| compound | symmetry | functional | remark | Pugh's ratio B/G | P-wave velocity V_P [km s⁻¹] | shear-wave speed c_s [km s⁻¹] | Debye-averaged speed of sound [km s⁻¹] | θ_D [K] | glass limit of κ_lat [W/(m K)] |
|---|---|---|---|---|---|---|---|---|---|
| Ca2Pd5Zn4 | Fmmm | r²SCAN | metallic, and in good metals electrons carry most of the heat | 2.77 | 4.30 | 2.12 | 2.38 | 268 | 0.68 |
| BaSrGeO4 | P2_12_12_1 | r²SCAN | - | 1.82 | 5.02 | 2.83 | 3.14 | 374 | 0.95 |
| clinokurchatovite CaMgB2O5 | - | r²SCAN | - | 1.82 | 7.99 | 4.50 | 5.00 | 688 | 2.0 |
| BaPd2SnS4 | I-42m | r²SCAN | metallic, and in good metals electrons carry most of the heat | 2.84 | 4.21 | 2.06 | 2.32 | 243 | 0.58 |